With vdW-DF2, we obtain for BC8 Si ((001) biaxial strain, ε = -1.6%) an energy relative to the unstrained cell of 6.143 meV/atom and a mean in-plane stress, positive in tension of -3.079 GPa.

Calculations on Ga4P3As (P3m1) (+1% biaxial strain in the (11-20) plane) with PET-MAD-S 1.6 (machine-learned potential) yield an energy relative to the unstrained cell of 2.156 meV/atom and a mean in-plane stress, positive in tension of 1.630 GPa.

With r2SCAN, we obtain for calcium fluoride (CaF<sub>2</sub>) (Fm-3m, No. 225) (under +2.25% shear between [001] and [110]) an energy relative to the unstrained cell of 0.747 meV/atom and a shear stress of 0.791 GPa.

Calculations on stannite Cu2CdSnSe4 (I-42m) (-3.6% biaxial strain in the (100) plane) with CHGNet 0.3.0 (machine-learned potential) yield an energy relative to the unstrained cell of 3.484 meV/atom and a mean in-plane stress, positive in tension of -0.643 GPa.

With SevenNet-0+D3(BJ) (machine-learned potential), we obtain for ordered GaSe<sub>0.75</sub>S<sub>0.25</sub> (P6<sub>3</sub>mc, No. 186) ((0001) biaxial strain, ε<sub>∥</sub> = +2.4%, ε<sub>⊥</sub> = 0) an energy relative to the unstrained cell of 8.314 meV/atom and a mean in-plane stress, positive in tension of 2.240 GPa.

With LDA, we obtain for RbSnInBr<sub>4</sub>Cl<sub>2</sub> (C2, No. 5) ((001) biaxial strain, ε = -0.8%) an energy relative to the unstrained cell of 0.320 meV/atom and a mean in-plane stress, positive in tension of -0.181 GPa.

With SevenNet-l3i5 (machine-learned potential), we obtain for Cu<sub>2</sub>GeS<sub>2</sub>Te (Imm2, No. 44) (+2% strain along the [010] axis, no transverse cell relaxation) an energy relative to the unstrained cell of 2.577 meV/atom and a uniaxial stress, positive in tension of 1.905 GPa.

Calculations on Zr<sub>2</sub>N<sub>2</sub>Se (P6<sub>3</sub>/mmc, No. 194) ((0001) biaxial strain, ε = +0.5%) with AM05 yield an energy relative to the unstrained cell of 0.687 meV/atom and a mean in-plane stress, positive in tension of 1.614 GPa.

With MS1, we obtain for rubidium calcium thorium oxide (Rb<sub>2</sub>CaThO<sub>4</sub>) (P2/m, No. 10) ((010) biaxial strain, ε<sub>∥</sub> = +3.6%, ε<sub>⊥</sub> = 0) an energy relative to the unstrained cell of 20.67 meV/atom and a mean in-plane stress, positive in tension of 4.662 GPa.

Calculations on In2Ga3P4Sb (R3m) (-0.8% biaxial strain in the (0001) plane) with PET-MAD-S 1.6 (machine-learned potential) yield an energy relative to the unstrained cell of 1.405 meV/atom and a mean in-plane stress, positive in tension of -1.159 GPa.

With PBEsol, we obtain for zirconium niobium arsenide (ZrNbAs) (I4/mmm, No. 139) ((001) biaxial strain, ε = -1.6%) (remark: doubtful) an energy relative to the unstrained cell of 8.756 meV/atom.

With r2SCAN, we obtain for ordered SrZr<sub>0.5</sub>Ti<sub>0.5</sub>O<sub>3</sub> (C2/m, No. 12) ((001) biaxial strain, ε = -0.8%) an energy relative to the unstrained cell of 1.622 meV/atom and a mean in-plane stress, positive in tension of -2.540 GPa.

With r2SCAN, we obtain for ordered Zr<sub>0.75</sub>Ti<sub>0.25</sub>O<sub>2</sub> (P-43m, No. 215) ((001) biaxial strain, ε = -1.6%) an energy relative to the unstrained cell of 7.833 meV/atom and a mean in-plane stress, positive in tension of -7.377 GPa.

With GFN1-xTB (tight binding), we obtain for ordered In<sub>0.2</sub>Ga<sub>0.8</sub>P (R3m, No. 160) (+2% uniaxial strain parallel to [0001]) an energy relative to the unstrained cell of 3.462 meV/atom and a uniaxial stress, positive in tension of 2.395 GPa.

Calculations on MgLiCuSnS<sub>4</sub> (I-4, No. 82) ((001) biaxial strain, ε = +2%) with SevenNet-l3i5 (machine-learned potential) yield an energy relative to the unstrained cell of 2.920 meV/atom and a mean in-plane stress, positive in tension of 1.055 GPa.

Calculations on Al<sub>5</sub>C<sub>3</sub>N (P6<sub>3</sub>mc, No. 186) ((0001) biaxial strain, ε = +1%) with r2SCAN yield an energy relative to the unstrained cell of 3.118 meV/atom and a mean in-plane stress, positive in tension of 4.336 GPa.

Calculations on LaCu4In (F-43m) (+1% biaxial strain in the (001) plane) with PBEsol yield an energy relative to the unstrained cell of 1.349 meV/atom and a mean in-plane stress, positive in tension of 1.306 GPa.

With r2SCAN, we obtain for the Hf-Au-Ga compound HfAuGa (F-43m, No. 216) ((001) biaxial strain, ε = +2%) an energy relative to the unstrained cell of 8.138 meV/atom and a mean in-plane stress, positive in tension of 3.280 GPa.

With PET-OMat-S (machine-learned potential), we obtain for CrB-type YSi (-0.8% uniaxial strain parallel to [100]) an energy relative to the unstrained cell of 0.485 meV/atom and a uniaxial stress, positive in tension of -0.887 GPa.

Calculations on S (C222<sub>1</sub>, No. 20) ((001) biaxial strain, ε<sub>∥</sub> = +1.5%, ε<sub>⊥</sub> = 0) with r2SCAN+D3(BJ) yield an energy relative to the unstrained cell of 0.506 meV/atom and a mean in-plane stress, positive in tension of 0.352 GPa.

Calculations on gallium aluminum arsenide (GaAl<sub>2</sub>As<sub>3</sub>) (P3m1, No. 156) ((11-20) biaxial strain, ε = +2.4%) with PET-OMat-S (machine-learned potential) yield an energy relative to the unstrained cell of 11.58 meV/atom and a mean in-plane stress, positive in tension of 3.208 GPa.

Calculations on rubidium beryllium chloride (RbBeCl<sub>3</sub>) (Cmc2<sub>1</sub>, No. 36) (+2.4% strain along the [001] axis, no transverse cell relaxation) with r2SCAN yield an energy relative to the unstrained cell of 1.837 meV/atom and a uniaxial stress, positive in tension of 0.868 GPa.

Calculations on orthorhombic Cu2GeSe3 (Imm2) (+1% biaxial strain in the (001) plane, other dimensions held) with PET-MAD-S 1.6 (machine-learned potential) yield an energy relative to the unstrained cell of 1.829 meV/atom and a mean in-plane stress, positive in tension of 1.312 GPa.

With r2SCAN, we obtain for AgIn<sub>3</sub>Sb<sub>2</sub>Te<sub>2</sub> (P-4m2, No. 115) ((001) biaxial strain, ε = +3%) an energy relative to the unstrained cell of 8.992 meV/atom and a mean in-plane stress, positive in tension of 1.327 GPa.

With PBEsol, we obtain for NaInSnF6 (P312) (+1% biaxial strain in the (0001) plane) an energy relative to the unstrained cell of 0.496 meV/atom and a mean in-plane stress, positive in tension of 0.439 GPa.

Calculations on Al<sub>3</sub>NPAs (P3m1, No. 156) (+1% uniaxial strain parallel to [1-100]) with r2SCAN yield an energy relative to the unstrained cell of 0.445 meV/atom and a uniaxial stress, positive in tension of 0.846 GPa.

Calculations on palladium tin selenide (Pd<sub>5</sub>SnSe<sub>2</sub>) (I4/mmm, No. 139) ((001) biaxial strain, ε<sub>∥</sub> = +3%, ε<sub>⊥</sub> = 0) with HSE06+D3(BJ) (remark: doubtful) yield an energy relative to the unstrained cell of 19.35 meV/atom.

With r2SCAN, we obtain for CdAlSiN<sub>3</sub> (P2<sub>1</sub>, No. 4) ((100) biaxial strain, ε = +3%) an energy relative to the unstrained cell of 24.01 meV/atom and a mean in-plane stress, positive in tension of 11.06 GPa.

With SevenNet-l3i5 (machine-learned potential), we obtain for Lu<sub>2</sub>OSeF<sub>2</sub> (R-3m, No. 166) ((11-20) biaxial strain, ε = +2%) an energy relative to the unstrained cell of 5.423 meV/atom and a mean in-plane stress, positive in tension of 2.775 GPa.

With PBEsol+U, we obtain for ordered Ba<sub>0.5</sub>Sr<sub>0.5</sub>CuSF (P4mm, No. 99) (under +2.4% shear between [110] and [001]) an energy relative to the unstrained cell of 1.402 meV/atom and a shear stress of 1.067 GPa.

With PBEsol, we obtain for Sr<sub>2</sub>OPo (P4/nmm, No. 129) (under +4.5% shear between [001] and [110]) an energy relative to the unstrained cell of 2.513 meV/atom and a shear stress of 0.658 GPa.

Calculations on the Au-Cu compound Au<sub>3</sub>Cu (I4/mmm, No. 139) ((100) biaxial strain, ε = +1.2%) with PET-OMAD-S (machine-learned potential) yield an energy relative to the unstrained cell of 0.854 meV/atom and a mean in-plane stress, positive in tension of 0.701 GPa.